Calculated properties

crystal; symmetry; system; measured; theory; remark; result
rhombohedral Cd₂Ge₂N₃Cl₃; R3; -; -; r2SCAN; -; formation energy from the elements -0.31 eV per atom
InGaP2; Pmn21; -2% uniaxial strain along [100]; -; GFN1-xTB (tight binding); -; "total energy per atom referenced to zero strain 2.671 meV/atom; σ (uniaxial, tension positive) -1.823 GPa"
scheelite strontium tungsten oxide; I4₁/a; -; -; rev-vdW-DF2; -; calculated smallest direct gap 4.466 eV
trigonal Bi₈Se₃S; P3m1; -; -; PET-OMAD-S (machine-learned potential); -; mean atomic volume 29.7 Å³ per atom
rhombohedral ErPrCo₁₇; R3m; -; -; PBE; -; formation energy from the elements -0.07 eV per atom
cubic Ba₂ZrPbO₆; Fm3̄m; -; -; PBEsol; -; calculated smallest direct gap 2.463 eV
SnHfO4; Pnc2; on the lattice of SnGeO4; -; PBEsol; -; calculated smallest direct gap 3.743 eV
WV3S4Te4; P3m1; -; -; rVV10; -; mean atomic volume 21.9 Å³ per atom
HfWSi2O8; C2/m; -; -; PBE; -; density of states N(E) averaged over approximately EF ± 0.4 eV 0.220 states/eV per atom
zinc-blende SiGe; -; +0.5% biaxial strain in the (001) plane; Si0.5Ge0.5 (alloy, amorphous): optical gap 1.45 eV (film, hydrogenated a-Si,Ge:H, about 50 at.% Ge, glow discharge, Tauc plot); PBE0; -; calculated band gap 1.66 eV
tetragonal SrMgVO₄; I4mm; at 5 GPa; -; MACE-MPA-0 (machine-learned potential); -; mean atomic volume 12.2 Å³ per atom
rhombohedral BiRuFe₂O₆; R3; -; -; PBEsol; -; "lattice constant a 5.285 Å; c-axis lattice parameter 14.01 Å; ρ_calc 7.613 g/cc; mean nearest-neighbor separation 1.978 Å"
Li2TaNbO6; R3; -0.75% biaxial strain in the (11-20) plane; -; HSE06@PBE; -; calculated smallest direct gap 5.515 eV
monoclinic WMo₃S₄Se₄; Pm; -3% biaxial strain in the (001) plane, other dimensions held; -; GFN1-xTB (tight binding); doubtful: it relaxed to a cell whose proportions differ from the given one's by over 8%; "mh* (harmonic average over directions) 1.272 m_e; total energy per atom referenced to zero strain 20.10 meV/atom; mean in-plane stress σ∥ (positive = tensile) -6.119 GPa"
hexagonal KCuI₃; P6₃/mmc; -; -; PBEsol; -; density of states N(E) averaged over approximately EF ± 0.2 eV 0.656 states/eV per atom
orthorhombic TiVO₄; Pmn2₁; -; -; SCAN; -; "density of states N(E) averaged over approximately EF ± 0.4 eV 0.267 states/eV per atom; spin polarization ratio near the Fermi energy 99.83 %; largest atomic spin magnetic moment 1.100 μ_B"
cubic calcium titanium trioxide; Pm3̄m; started as Cmmm; -; rigid-ion Morse (force field); -; relative energy vs. the Cmcm polymorph 24.48 meV/atom
tetragonal CsLiPb₂Cl₆; P4/mmm; -; -; HSE06@PBE; -; calculated smallest direct gap 2.240 eV
trigonal InGaAl₂P₄; P3m1; +3% biaxial strain in the (0001) plane; -; PET-OMat-S (machine-learned potential); -; "total energy per atom referenced to zero strain 19.17 meV/atom; mean in-plane stress σ∥ (positive = tensile) 4.381 GPa"
Pd2TeSe; P-6m2; -; -; PBEsol; -; density of states N(E) averaged over approximately EF ± 0.4 eV 0.755 states/eV per atom
Ta4NbVN6; P-6; at 2.5 GPa; -; r2SCAN; -; mean atomic volume 11.0 Å³ per atom
Sn2Pb3Si3; P3m1; -; -; MACE-MPA-0 (machine-learned potential); -; "shear modulus (VRH average) 13.67 GPa; E_VRH 37.20 GPa; C11 62.56 GPa; C12 36.07 GPa; C13 33.21 GPa; C33 69.69 GPa"
trigonal elemental selenium; P3₂21; -; Se (phase not stated): density 4.81 g/cm³ (printed as specific gravity); r2SCAN+D3(BJ); -; "ρ_calc 4.606 g/cc; mean nearest-neighbor separation 2.352 Å; lattice constant a 7.803 Å; c-axis lattice parameter 4.859 Å; average distance from the Se site to its 2 nearest neighbors 2.352 Å"
WC-type niobium(III) nitride; -; -; -; optB88-vdW; -; minimum optical phonon frequency ω_min at the Γ point (imaginary modes negative) 515.7 cm⁻¹